DFT results

Crystal  Case  Theory  Remark  Result
solid Rh(C6H10O)(C5H5) (C6H10O has SMILES C=CCOCC=C)  molecular crystal, space group P21/c, 4 formula units per primitive cell, hypothetical packing copied from the Co analogue  PBE0-D4//rev-vdW-DF2  the same calculation in rev-vdW-DF2 missed its lab check on differences between like compounds  electronic sublimation energy (no vibrational corrections) 96.0 kJ/mol; approximate solid-to-gas enthalpy change at 298 K (static energy change − 2RT) 91.0 kJ/mol; DFT-D4 dispersion term in the electronic sublimation energy 97.4 kJ/mol
bare tungsten(110)  reaction HfCl4 → HfCl3* + Cl* at a full inhibitor layer of 3-hexyne (bound by hexyne → C6H9* + ½ H2; 3.4 per nm²), less one molecule per cell,, surface cell area 1.48 nm²  r²SCAN+rVV10  not checked against measurements; from a constrained structure, not a true saddle; the top may be a constrained point on the way into the layer  transition-state energy relative to the separated reactants -0.51 eV; ETS(inhibited) − ETS(uninhibited), each at its best site 2.51 eV
SiO₂ (amorphous, 4.1 surface OH per nm²)  C atom (in C8H18MoN2; bonded to 3 H and C; one of 6 alike) of the adsorbed product of the step O-H* + O-Mo(NtBu)2(NMe2)* → (O)2Mo(NtBu)2* + HNMe2 (earlier: Mo(NtBu)2(NMe2)2 binds at O-H and loses NMe2 as HNMe2), adsorbed at a surface density of 0.69 × 10¹⁴ per cm²  r²SCAN ΔSCF on r²SCAN+rVV10 geometries  not checked against measurements; one small patch, and a learned potential made the glass; the surface is metastable, as it has a lower form; the product may have lower forms  core-level C 1s binding-energy shift (relative to C bonded to 3 H and C in gaseous Mo(NtBu)2(NMe2)2) 0.11 eV; initial-state part of the C 1s shift (relative to C bonded to 3 H and C in gaseous Mo(NtBu)2(NMe2)2) 0.61 eV; final-state (screening) part of the C 1s shift (relative to C bonded to 3 H and C in gaseous Mo(NtBu)2(NMe2)2) -0.50 eV
amorphous Al₂O₃ with 7.2 F/nm²  reaction Al* + 3 F* + 3 HI(g) → Al vacancy + AlI3(g) + 3 HF(g) at a top Al atom (originally bonded to 2 O and 2 F), 1.11 nm² supercell  r²SCAN+rVV10  this method missed its lab check on which materials etch; one patch of a glass that a learned potential made; the surface is metastable, as it has a lower form  total reaction energy per atom removed 4.28 eV